DFT results

Task: estimate the r²SCAN result for KRhS2 (potassium rhodium sulfide) [R-3m].
Answer: mean electron mass 0.43 electron masses

Task: estimate the rMGGAC result for NaLi3Se2 (sodium lithium selenide) [P-4m2] (remark: doubtful).
Answer: mean electron mass 0.43 electron masses

Q: What does SCAN+rVV10 give for SrBO3 [P1] (remark: doubtful)?
A: The mean electron mass is 2.34 electron masses.

Q: What does PBEsol give for Mg2HfTiO6 (magnesium hafnium titanium oxide) [R3] (remark: doubtful)?
A: The mean electron mass is 3.66 electron masses.

Task: estimate the r2SCAN+D3(BJ) result for GaAl4Sb5 (gallium aluminum antimonide) [I-4] (remark: doubtful).
Answer: mean electron mass 0.29 electron masses

Q: What does HSE06 give for Ga5N4P [Imm2]?
A: The mean electron mass is 0.17 electron masses.

Q: What does LDA give for AuRhO2 (gold rhodium oxide) [P6_3/mmc]?
A: The mean electron mass is 0.53 electron masses.

Task: estimate the MGGAC result for BeZn2CdSe4 [P-42m].
Answer: mean electron mass 0.20 electron masses

Task: estimate the HSE06 result for Pb5SSe3Te [R3m] (remark: doubtful).
Answer: mean electron mass 0.15 electron masses

Task: estimate the r²SCAN result for NaBiTi2O6 (sodium bismuth titanium oxide) [Imm2] (remark: doubtful).
Answer: mean electron mass 0.94 electron masses

Q: What does PBEsol give for Cd4MgTeS4 [Imm2]?
A: The mean electron mass is 0.13 electron masses.

Q: What does rVV10 give for PtS2O8 [C2/m]?
A: The mean electron mass is 2.27 electron masses.

Task: estimate the LDA result for Mg3Te2S [Cc].
Answer: mean electron mass 0.18 electron masses

Task: estimate the TM result for RbCN [Pmmn] (remark: doubtful).
Answer: mean electron mass 1.16 electron masses

Task: estimate the LDA result for Ba2MgCl6 (barium magnesium chloride) [P-62m].
Answer: mean electron mass 0.52 electron masses

Task: estimate the r²SCAN result for ZnGa2SnN4 (zinc gallium tin nitride) [I-42m].
Answer: mean electron mass 0.12 electron masses

Task: estimate the vdW-DF-cx result for Ba3HfSn2O9 (barium hafnium tin oxide) [P-3m1].
Answer: mean electron mass 0.27 electron masses

Q: What does LDA give for CsKO2 [C2/c]?
A: The mean electron mass is 0.94 electron masses.

Task: estimate the r²SCAN result for GaAlIn4P2Sb4 [P1].
Answer: mean electron mass 0.04 electron masses

Task: estimate the r²SCAN result for Rb2MgHgF6 (rubidium magnesium mercury fluoride) [Fm-3m].
Answer: mean electron mass 0.62 electron masses

Task: estimate the PBEsol result for Cd4Zn3Te7 (cadmium zinc telluride) [R3m].
Answer: mean electron mass 0.07 electron masses

Q: What does PBEsol give for RbTlS5 (rubidium thallium sulfide) [Cm]?
A: The mean electron mass is 0.98 electron masses.

Q: What does LDA give for Sr4SSe3 [P4/mmm] (remark: doubtful)?
A: The mean electron mass is 0.36 electron masses.

Q: What does optB88-vdW give for KIrTe2 (potassium iridium telluride) [P-3m1]?
A: The mean electron mass is 0.30 electron masses.